Computed values

freestanding (010)-oriented ZrO₂ thin film 5 cation layers thick, cut from the ferroelectric orthorhombic Pca2_1 phase, polar c axis, bare surfaces
functional: r2SCAN+rVV10
remark: not checked against measurements; it may have no barrier to the lower form; only metastable
magnitude of the in-plane cation–anion polar displacement at the film center: 0.304 Å
mid-film cation–anion polar displacement (out-of-plane magnitude): 0.007 Å

isolated slab with 6 metal-atom layers built from bulk antipolar Pbca Hf₀.₅Zr₀.₅O₂ in the (010) orientation, +3% equibiaxial strain, adsorbate-free, plane-by-plane Hf/Zr alternation, hkl relative to a 10.0 × 5.2 × 5.1 Å cell
functional: r2SCAN+rVV10
remark: not checked against measurements; it may have no barrier to the lower form; only metastable
magnitude of the in-plane cation–anion polar displacement at the film center: 0.062 Å
mid-film cation–anion polar displacement (out-of-plane magnitude): 0.006 Å

free-standing (101) slab of tetragonal (P42/nmc) HfO₂ with 5 cation layers, Miller indices refer to a 3.6 × 3.6 × 5.2 Å cell, 4 O per 45 Å² cell on each surface replaced by 2 F each
functional: r2SCAN+rVV10
remark: not checked against measurements; it may have no barrier to the lower form; only metastable
magnitude of the in-plane cation–anion polar displacement at the film center: 0.078 Å
mid-film cation–anion polar displacement (out-of-plane magnitude): 0.001 Å